DFT results

Pb₅SSe₂Te₂ (110) surface [I4mm], 8.8 Å film by GAM -> computed band-gap energy 0.9 eV
CdSnO₃ (112̄0) surface [R3c], 5.5 Å film by GAM -> ionisation energy 5.9 eV
In₈Al₂As₈BiSb [Pm] by r2SCAN-L -> formation enthalpy -0.3 eV per atom
LuIrAl (101̄0) surface [P6̄2m], 6.0 Å film by PBEsol (remark: doubtful) -> average DOS within approximately ±0.2 eV of the Fermi level 0.513 states/eV per atom
Ni₂In₃ [P3̄m1], yttrium at the indium position (6-fold site), 11.1% Y by rev-vdW-DF2 -> average DOS within approximately ±0.4 eV of the Fermi level 0.373 states/eV per atom
UAu₂Sn [R3̄m] by r2SCAN -> average DOS within approximately ±0.4 eV of the Fermi level 0.629 states/eV per atom, maximum local spin moment 2.504 μB
Sr₂Mg₄InGe₃ [P4̄m2], neutral antisite magnesium on the germanium sublattice (4-fold site), 30-atom cell by HLE17 -> average DOS within approximately ±0.4 eV of the Fermi level 0.255 states/eV per atom
Pd7SnSb2 [I4/mmm], neutral Pd vacancy (10-fold site), 30-atom cell, from the pure elements by PBEsol -> ΔE_f 1.3 eV
Ti5Se4 [I4/m], (101) surface, 9.7 Å film by r2SCAN -> average DOS within approximately ±0.2 eV of the Fermi level 0.866 states/eV per atom
GeSi₄ [I4₁/amd], phosphorus at the germanium position, 1 in 10 by PBEsol -> energy of substitution 0.1 eV
Cr₃Pd₂ [I4/mmm] by MACE-MPA-0 (machine-learned potential) (remark: doubtful: it relaxed to a cell whose proportions differ from the given one's by over 8%; without LO-TO splitting) -> highest Γ-point phonon frequency 204 1/cm
cubic TlMnCl₃, neutral lithium interstitial, 30-atom cell by r2SCAN -> largest displacement of a host atom 0.734 angstrom
WRhCo₂ [Amm2], neutral vacant cobalt site (site 3 of 3), 32-atom cell by r2SCAN -> average DOS within approximately ±0.4 eV of the Fermi level 0.638 states/eV per atom, spin polarisation of the electronic states near the Fermi level -7.39 %, total spin moment m_s of the cell 13.87 μB, maximum local spin moment 1.388 μB
MgTi₄Rh₅ (110) surface [P4/mmm], 8.8 Å film by r2SCAN -> E_vac − E_F 4.3 eV
AlGa₄Sb₃Se₃ [Pmm2] by r2SCAN -> theoretical density 4.842 g cm⁻³, average nearest-neighbor distance 2.480 angstrom, length of lattice vector a 4.171 angstrom, unit-cell edge length b 12.45 angstrom, cell parameter along the c axis 5.997 angstrom, mean bond length at the Al site for 4-fold coordination 2.641 angstrom
La₂Pd₄ZnAl₃ [C222] by mBEEF -> average DOS within approximately ±0.4 eV of the Fermi level 0.654 states/eV per atom
Au₃Al₂ (100) surface [Pnma], 11.9 Å film by r2SCAN -> E_vac − E_F 4.4 eV
CoNiCuAl2 [P3m1] by EAM (force field) -> stiffness matrix element C44 21.36 GPa, Hill-averaged Poisson ratio 0.405, polycrystalline P-wave velocity 5.014 km s⁻¹, transverse sound velocity v_t of the polycrystalline aggregate 2.002 km s⁻¹, Debye temperature Θ_D from the average sound velocity 274.4 K
Ba₅Ag₃ [Fmmm], neutral vacant silver site (site 1 of 3), 32-atom cell by HSE06 -> average DOS within approximately ±0.4 eV of the Fermi level 0.838 states/eV per atom
ScZr4Co5 [P4/mmm], (110) surface, 8.9 Å film by PBEsol -> E_vac − E_F 3.8 eV
Li₂IrSi₃ (101̄0) surface [P6₃/mmc], 4.3 Å film by r2SCAN -> computed band-gap energy 0.0 eV; vs observed: bulk Li2IrSi3 (phase not stated): band gap = 0 eV (a metal, no gap)
MnCu₂In (110) surface [Fm3̄m], 8.6 Å film by SCAN+rVV10 -> net spin moment 1.1 μB per atom
PtPd₅P [P4/mmm] by r2SCAN -> average DOS within approximately ±0.4 eV of the Fermi level 0.656 states/eV per atom
La₆AlTe₂ [P6̄2m] by r2SCAN -> length of lattice vector a 8.745 angstrom, cell parameter along the c axis 4.423 angstrom, theoretical density 6.324 g cm⁻³, average nearest-neighbor distance 3.263 angstrom, shortest interatomic contact 3.098 angstrom